DFT results

r2SCAN+rVV10+SOC gives the (110) surface plane of tetragonal Ta4Rh5In (P4/mmm) (slab thickness = 6.1 Å) a work function of 4.59 eV.
PBEsol gives the (11-20) surface plane of rhombohedral La2CoSi (R3m) (slab thickness = 8.1 Å) a work function of 3.18 eV.
HSE06 predicts that the (11-20) surface plane of rhombohedral NiTe (R3m) (slab thickness = 15.5 Å) has a work function of 4.84 eV.
r2SCAN gives the (010) surface plane of orthorhombic NbW4Mo (Amm2) (slab thickness = 4.7 Å) a work function of 3.98 eV.
HSE06 predicts that the (001) surface plane of orthorhombic ZrCoGe (Pnma) (slab thickness = 14.3 Å) has a work function of 3.39 eV.
HISS+SOC gives a (101) film of SrNi2Ga2 (about 12 Å thick (on the ordered crystal's own axes)) a work function of 4.17 eV.
LDA gives the (010) surface plane of monoclinic Ti2NiAs (P2_1/m) (slab thickness = 7.1 Å) a work function of 4.03 eV.
HISS predicts that a (110) film of CaZnIn4 (about 13 Å thick (on the ordered crystal's own axes), with Sr for the outermost Ca) has a work function of 3.45 eV.
LDA predicts that the (110) surface of MoRuAl (I4mm) (4.2 Å film) has a work function of 4.88 eV.
r2SCAN predicts that the (100) surface plane of orthorhombic BaSr2Pd2 (Cmc2_1) (slab thickness = 8.9 Å) has a work function of 2.49 eV.
HSE06 predicts that the (110) surface plane of tetragonal Cu4Zn4Al (I4/mmm) (slab thickness = 11.0 Å) (remark: doubtful) has a work function of 4.27 eV.
r2SCAN predicts that the (100) surface of Zr3Nb2N5 (C2/m) (4.6 Å film) has a work function of 4.33 eV.
r2SCAN gives the (001) surface of Cr2Fe5 (I4/mmm) (9.6 Å film) a work function of 3.87 eV.
r2SCAN gives the (001) surface plane of monoclinic Sr2Pt2Al3 (C2/m) (slab thickness = 12.9 Å) a work function of 3.26 eV.
LDA+SOC gives the (001) surface plane of monoclinic Mg4Co (C2/c) (slab thickness = 11.7 Å) (remark: doubtful) a work function of 3.42 eV.
r2SCAN gives the (11-20) surface of BaLaPd2Sb2 (P-3m1) (4.6 Å film) a work function of 4.16 eV.
v2-sregTM predicts that the (100) surface of TiTaMo4 (Cmmm) (8.9 Å film) has a work function of 4.59 eV.
r2SCAN+SOC gives the (11-20) surface plane of hexagonal Ba2Ga3Si (P-6m2) (slab thickness = 4.3 Å) a work function of 2.92 eV.
TM predicts that neutral antisite Se on the Te sublattice (Se_Te) in a sheet of In2SSeTe (supercell of 35 atoms) (remark: doubtful) has a work function of 5.31 eV.
PBEsol gives the (010) surface plane of orthorhombic TiCoNi2Al2 (Cmmm) (slab thickness = 18.6 Å) a work function of 4.89 eV.
PBEsol gives the (10-10) surface plane of hexagonal YIrBi (P-62m) (slab thickness = 19.7 Å) a work function of 3.33 eV.
PBEsol gives the (110) surface plane of tetragonal Ta2AuAl (P4mm) (slab thickness = 4.0 Å) a work function of 4.63 eV.
PBEsol gives the (001) surface plane of tetragonal ScNbGe (I4/mmm) (slab thickness = 22.2 Å) a work function of 2.98 eV.
PBEsol gives the (100) surface of Ag2Al (P4/nmm) (8.6 Å film) a work function of 4.22 eV.
r2SCAN predicts that the (11-20) surface plane of trigonal BaYZn2Ge2 (P-3m1) (slab thickness = 8.5 Å) has a work function of 3.29 eV.
BEEF-vdW gives the (110) surface plane of tetragonal Hf3ZrRh2 (P4/mmm) (slab thickness = 4.6 Å) a work function of 4.03 eV.
r2SCAN gives the (110) surface plane of cubic TiVCoAl (F-43m) (slab thickness = 6.3 Å) (remark: doubtful) a work function of 4.38 eV.
r2SCAN+rVV10 gives the (001) surface of SrPdSi (P213) (13.0 Å film) a work function of 3.30 eV.
PBEsol predicts that the (10-10) surface plane of trigonal CoPtCu4 (P-3m1) (slab thickness = 4.5 Å) has a work function of 4.89 eV.
r2SCAN+SOC predicts that the (010) surface plane of monoclinic Ba2Ir2BGe2 (C2/m) (slab thickness = 6.4 Å) has a work function of 3.07 eV.
HSE06 predicts that the (10-10) surface of WNi2 (P6/mmm) (3.5 Å film) (remark: doubtful) has a work function of 4.54 eV.
HSE06 predicts that the (110) surface plane of tetragonal TiNb2Cu (P4mm) (slab thickness = 4.6 Å) has a work function of 4.28 eV.